Computed values

When gaseous GeH2(PMe3) (name: dihydrido(trimethylphosphine)germanium) is calculated with PBE0-D3(BJ)//ωB97X-D3(BJ) (remark: not checked against measurements), the VIE is 7.47 eV and the adiabatic IE is 6.72 eV.